{"formula": "ZrTaCN", "sg": "P4/mmm", "case": "+0.8% axial strain in the [001] direction", "xc": "r²SCAN", "average Poisson strain [%]": -0.116}
{"formula": "TaWC2", "sg": "P3m1", "case": "-3.6% axial strain in the [1-100] direction", "xc": "GGA-PBE", "average Poisson strain [%]": 1.402}
{"formula": "InGa2AlO6", "sg": "R3", "case": "+1% axial strain in the [0001] direction", "xc": "GGA-PBE", "average Poisson strain [%]": -0.193}
{"formula": "Ge3Si", "sg": "P-6m2", "case": "+1.5% axial strain in the [0001] direction", "xc": "r²SCAN", "average Poisson strain [%]": -0.183}
{"formula": "CuMnSb", "sg": "I-4m2", "case": "-2% axial strain in the [110] direction", "xc": "GGA-PBE", "average Poisson strain [%]": 0.808}
{"formula": "LiCu2P2", "sg": "I4/mmm", "case": "+1.2% axial strain in the [001] direction", "xc": "GGA-PBE", "remark": "doubtful", "average Poisson strain [%]": -0.486}
{"formula": "AuAg2Sn3", "sg": "Fmm2", "case": "-3% uniaxial strain along [100]", "xc": "GGA-PBEsol", "average Poisson strain [%]": 1.028}
{"formula": "HfMoN2", "sg": "P-6m2", "case": "+1.6% uniaxial strain along [1-100]", "xc": "GGA-PBEsol", "average Poisson strain [%]": -0.656}
{"formula": "SnPtS4", "sg": "P3m1", "case": "-1.6% uniaxial strain along [11-20]", "xc": "PBE+D3(BJ)", "average Poisson strain [%]": 0.516}
{"formula": "YScGaN3", "sg": "P3m1", "case": "+2% axial strain in the [11-20] direction", "xc": "GGA-PBEsol", "average Poisson strain [%]": -0.572}
{"formula": "GaInAsSb", "sg": "R3m", "case": "+4.5% axial strain in the [0001] direction", "xc": "LDA", "average Poisson strain [%]": -0.858}
{"formula": "Cs2AgSbI6", "sg": "P4/mmm", "case": "-0.75% axial strain in the [110] direction", "xc": "GGA-PBE", "average Poisson strain [%]": 0.284}
{"formula": "NbO2", "sg": "I4_1/a", "case": "-2.4% axial strain in the [001] direction", "xc": "r²SCAN", "average Poisson strain [%]": 0.843}
{"formula": "InAlP2", "sg": "P-4m2", "case": "+2% uniaxial strain along [001]", "xc": "GGA-PBEsol", "average Poisson strain [%]": -0.678}
{"formula": "ScInN2", "sg": "R-3m", "case": "+1.5% axial strain in the [1-100] direction", "xc": "GGA-PBE", "average Poisson strain [%]": -0.335}
{"formula": "rutile TiO2", "case": "+1% axial strain in the [001] direction", "xc": "GGA-PBEsol", "average Poisson strain [%]": -0.340}
{"formula": "SrMnSbF", "sg": "P4/nmm", "case": "-3% axial strain in the [001] direction", "xc": "GGA-PBEsol", "average Poisson strain [%]": 1.005}
{"formula": "Ga2SeS", "sg": "P3m1", "case": "+2% axial strain in the [1-100] direction", "xc": "PBE+D3(BJ)", "average Poisson strain [%]": -0.484}
{"formula": "WMoCo6", "sg": "P-6m2", "case": "-1% uniaxial strain along [11-20]", "xc": "GGA-PBE", "average Poisson strain [%]": 0.261}
{"formula": "Cr3TaCN3", "sg": "P3m1", "case": "-0.8% uniaxial strain along [0001]", "xc": "GGA-PBEsol", "average Poisson strain [%]": 0.202}
{"formula": "WGeSi", "sg": "I4mm", "case": "-1.2% uniaxial strain along [110]", "xc": "GGA-PBE", "average Poisson strain [%]": 0.181}
{"formula": "Ba2MnNiO6", "sg": "P4/mmm", "case": "+0.5% axial strain in the [110] direction", "xc": "GGA-PBE", "average Poisson strain [%]": -0.177}
{"formula": "HfZrNi2Sn2", "sg": "R3m", "case": "-2% axial strain in the [0001] direction", "xc": "LDA", "average Poisson strain [%]": 0.561}
{"formula": "Hf4S2Se3Te3", "sg": "P3m1", "case": "-1% axial strain in the [1-100] direction", "xc": "PBE+D3(BJ)", "average Poisson strain [%]": 0.190}